- ZrO2 (P42/nmc), (100) surface, 9.0 Å film: r2SCAN+rVV10 ionization energy 5.36 eV
- ordered Mg0.5Zn0.5O (010) surface (C2/m), 6.0 Å thick: DFT-PBE ionization energy 4.95 eV
- α-quartz SiO2 (0001) surface (P3121), 5.5 Å thick: HSE06@PBE ionization energy 9.61 eV; vs experimental value: SiO2 (amorphous): ionisation energy 9.4 eV
- Bi3SbAs2Se3Te6, sheet: rVV10 (remark: doubtful) ionization energy 5.56 eV
- Hf2S3Se (Cm), sheet, 2 layers: DFT (LDA) (remark: doubtful) ionization energy 6.20 eV
- CdBiS2Cl (001) surface (Pnma), 6.3 Å thick: DFT-PBEsol ionization energy 5.45 eV
- MgCdSSe (P3m1), (11-20) surface, 4.2 Å film: DFT-PBE ionization energy 6.26 eV
- Sc2GaN3 (010) surface (Immm), 8.9 Å thick: revPBE ionization energy 3.91 eV
- ordered Sn0.5Ge0.5S2 (I41/a), two-dimensional crystal, number of layers: 3: rev-vdW-DF2 ionization energy 5.71 eV
- rock-salt ZnO (Fm-3m), (001) surface, 6.4 Å film: WC ionization energy 5.16 eV; vs experimental value: ZnO (P63mc): ionisation energy 7.82 eV (photoemission threshold)
- CdBiS2Br (010) surface (C2/m), 6.0 Å thick: DFT-PBEsol ionization energy 5.55 eV
- WMoS2Se2 (Pm), two-dimensional crystal, 1 ML: HSE06@PBE (remark: doubtful) ionization energy 6.03 eV
- MgAl2H8 (P-3m1), sheet, 3 layers: hybrid DFT (HSE06) ionization energy 8.60 eV
- wurtzite ZnSe (10-10) surface (P63mc), 14.0 Å thick: PBEsol+D3(BJ) ionization energy 5.72 eV; vs experimental value: ZnSe (F-43m): ionisation energy 6.76 eV
- SrCuSb (11-20) surface (P63/mmc), 4.5 Å thick: DFT-PBEsol ionization energy 3.89 eV
- InGa2AlP4 (Cm), (010) surface, 5.9 Å film: DFT-PBE ionization energy 5.46 eV